First-principles data

freestanding HfO2 membrane with (101) faces and 2 cation layers, derived from the tetragonal P42/nmc polymorph, planes indexed using lattice constants 3.6, 3.6, 5.2 Å, after adsorption of 4 H2O on each face of the 45 Å² cell
functional: r²SCAN+rVV10
remark: not checked against measurements; it may have no barrier to the lower form; sensitive to the arrangement of H; only metastable; the k-mesh can miss a band edge
mean IE of the two faces: 5.95 eV
electron affinity E_vac − E_C (avg. of both sides): 1.04 eV
computed E_gap (counting any surface states): 4.91 eV

a free-standing (001) film of 3 cation layers cut from monoclinic (P21/c) Hf0.5Zr0.5O2, Hf and Zr in alternate planes, bare
functional: one-shot HSE06 on r²SCAN+rVV10 orbitals and geometries
remark: this method missed its lab check; it may have no barrier to the lower form; only metastable; the k-mesh can miss a band edge
bulk-based ionization potential (IP) of the surface with higher E_vac: 8.48 eV
E_vac − E_VBM(bulk) on the side with the lower vacuum level: 8.19 eV